DFT results

antipolar o-Hf0.5Zr0.5O2 (Pbca) with 6.25% La cation substitution compensated by 1.56% vacancies on the O sublattice, in-plane lattice fixed to the polar phase's (111) plane at +1% biaxial strain, most stable orientation of this phase, one Hf15Zr15La2O63 special quasirandom structure | HSE06 on r²SCAN+rVV10 geometries (remark: not checked against measurements) | ΔE relative to the polar Pca2_1 film: -3.7 meV per formula unit
polar orthorhombic (Pca21) ZrO2 with Ce on 6.25% of the cation sites, in-plane lattice fixed to the polar phase's (111) plane at -3% biaxial strain, most stable orientation of this phase, one Zr30Ce2O64 special quasirandom structure | PBEsol (remark: not checked against measurements) | ΔE relative to the polar Pca2_1 film: -0.7 meV per formula unit
polar orthorhombic (Pca21) ZrO2 with Sc on 6.25% of the cation sites and compensating vacancies on 1.56% of the O sites, clamped to the polar phase's (001) plane at -3% biaxial strain, in its own lowest orientation, one quasi-random Zr30Sc2O63 cell | r2SCAN (remark: not checked against measurements) | ΔE relative to the polar Pca2_1 film: -59.2 meV per formula unit
antipolar o-Hf0.5Zr0.5O2 (Pbca) with 6.25% Sc cation substitution compensated by 1.56% vacancies on the O sublattice, in-plane lattice fixed to the polar phase's (001) plane at -1% biaxial strain, most stable orientation of this phase, one Hf15Zr15Sc2O63 special quasirandom structure | r2SCAN (remark: not checked against measurements) | ΔE relative to the polar Pca2_1 film: -15.8 meV per formula unit
yttrium-doped ZrO2 in the polar Pca2_1 phase, Y on 6.25% of cation sites with compensating V_O on 1.56% of O sites, in-plane lattice fixed to the polar phase's (001) plane at -2% biaxial strain, most stable orientation of this phase, one Zr30Y2O63 special quasirandom structure | r2SCAN (remark: not checked against measurements) | ΔE relative to the polar Pca2_1 film: -23.3 meV per formula unit
Hf0.5Zr0.5O2:Ce (6.25 cat%) in the monoclinic P21/c phase, in-plane lattice fixed to the polar phase's (111) plane at +2% biaxial strain, most stable orientation of this phase, one Hf15Zr15Ce2O64 special quasirandom structure | PBEsol (remark: not checked against measurements) | ΔE relative to the polar Pca2_1 film: -12.6 meV per formula unit
monoclinic (P21/c) HfO2 with Ti on 6.25% of the cation sites, clamped to the polar phase's (001) plane at -1% biaxial strain, in its own lowest orientation, one quasi-random Hf30Ti2O64 cell | r²SCAN+rVV10 (remark: not checked against measurements) | ΔE relative to the polar Pca2_1 film: -41.0 meV per formula unit
antipolar o-ZrO2 (Pbca) with 6.25% Gd cation substitution compensated by 1.56% vacancies on the O sublattice, in-plane lattice fixed to the polar phase's (111) plane at +1% biaxial strain, most stable orientation of this phase, one Zr30Gd2O63 special quasirandom structure | PBEsol (remark: not checked against measurements) | ΔE relative to the polar Pca2_1 film: -5.0 meV per formula unit